compound	space group	system	theory	remark	result
InGaTe2	R3m	-	r²SCAN+D3(BJ)	-	lowest optical phonon at the zone centre (negative if imaginary) 16.43 cm⁻¹
LuScTe2BrCl	Pmm2	-	PET-OMAD-S+D3(BJ) (machine-learned potential)	-	volume 28 Å³/atom
ordered ZnS0.8Te0.2	R3m	-	HSE	-	theoretical band gap 1.1 eV
Al2InScN4	R3m	-	revTPSS	doubtful: it includes the strain energy of another functional's geometry	energy of formation -1.0 eV/atom
MnPt5	Cmmm	-	r²SCAN	-	density of states within about 0.2 eV of the Fermi level 0.775 states/eV per atom; spin polarisation near the Fermi level 21.04 %; largest spin moment on one atom 4.165 μB
Al3CoSc3Ge2	P-62m	-	r²SCAN	-	energy of formation -0.8 eV/atom
TlMgAs	P4/nmm	-	r²SCAN	-	density 6.583 g/cm³; mean distance to the nearest neighbour 2.871 Å; lattice constant a 4.581 Å; mean distance from the As site to its 9 nearest neighbours 3.096 Å
InZrY2N	P4/mmm	-	rev-vdW-DF2	-	density of states within about 0.2 eV of the Fermi level 0.603 states/eV per atom
GeSi8C	R3m	-	GGA-PBEsol	without LO-TO splitting	top optical phonon 721 cm-1
Sr2CuO2Cl	R-3m	-	r²SCAN	-	mean electron mass 0.67 m_e
BaO4	C2/c	-	vdW-DF2	-	energy of formation -1.5 eV/atom
BaInBO3F2	P63/m	-	HSE	doubtful	hole mass (harmonic mean over directions) 2.780 m_e
BiCdSr2Sb	Cmc2_1	-	r²SCAN	-	mean electron mass 0.08 m_e
NiYAs	P6_3mc	keeping the YPdAs lattice	WC	-	density of states within about 0.2 eV of the Fermi level 0.407 states/eV per atom
LaAuAsH	P3m1	-	HSE	-	lattice constant a 4.358 Å; lattice constant c 4.549 Å; density 9.140 g/cm³; mean distance to the nearest neighbour 2.172 Å; mean distance from As to its 3 nearest neighbours 2.606 Å
Nb2TaN3	Amm2	-	HSE12s	-	density of states within about 0.2 eV of the Fermi level 0.026 states/eV per atom
LiCsSe	P4/nmm	-	PET-OMat-S+D3(BJ) (machine-learned potential)	-	energy of formation -1.2 eV/atom
TaHfSi	P4/nmm	-	PET-OMAD-S (machine-learned potential)	without LO-TO splitting	top optical phonon 357 cm-1
Ir2B3	P6_3/mmc	-	GGA-PBEsol	-	density of states within about 0.2 eV of the Fermi level 0.234 states/eV per atom; shear modulus (Hill average) 118.2 GPa; Young's modulus (Hill average) 314.6 GPa; elastic constant C11 385.3 GPa; elastic constant C12 236.7 GPa; elastic constant C13 209.4 GPa
EuCo2Ge2	I4/mmm	-	WC	-	density of states within about 0.2 eV of the Fermi level 0.923 states/eV per atom; spin polarisation near the Fermi level 48.76 %; largest spin moment on one atom 6.554 μB
PbPtMg2Sr	Fmm2	-	r²SCAN+SOC	-	theoretical band gap 0.0 eV
Co2LaGe2	I4/mmm	-	MACE-MPA-0 (machine-learned potential)	-	lowest optical phonon at the zone centre (negative if imaginary) 94.42 cm⁻¹
inverse Heusler GaFeMn2	F-43m	-2% (001) biaxial strain	PET-OMat-S (machine-learned potential)	-	energy relative to the unstrained cell 4.627 meV/atom; mean in-plane stress, positive in tension -3.020 GPa
LN-type zinc metatitanate	-	-3% (0001) biaxial strain	GGA-PBEsol	-	lowest optical phonon at the zone centre (negative if imaginary) 136.2 cm⁻¹; mean electronic relative permittivity 6.131; long-wavelength refractive index (mean over directions) 2.476; birefringence (extraordinary less ordinary index) -0.072
Au2BaSi2	I4/mmm	-	HISS+SOC	-	volume 21 Å³/atom
TiZrSi2O8	Immm	keeping the ZrTiGe2O8 lattice	HSE	-	theoretical smallest direct gap 2.800 eV
LuRhAu2	P4/mmm	-	LDA	-	density of states within about 0.2 eV of the Fermi level 0.136 states/eV per atom
TiNb3CN3	P4mm	-	BEEF-vdW	doubtful: it includes the strain energy of another functional's geometry	energy of formation -1.0 eV/atom
SnIn4GeS2	I-4	-	PET-OMAD-S+D3(BJ) (machine-learned potential)	-	bulk modulus 49 GPa
CZTS	P-42m	(001) in-plane biaxial strain of -3.6%, no out-of-plane cell relaxation	HSE	-	theoretical smallest direct gap 1.333 eV; energy relative to the unstrained cell 28.43 meV/atom; mean in-plane stress, positive in tension -6.800 GPa
GaTi4C2P	P-6m2	-	PET-OMat-S (machine-learned potential)	-	bulk modulus 149 GPa
Zn3Mo	Pm-3m	-	HSE	-	theoretical band gap 0.0 eV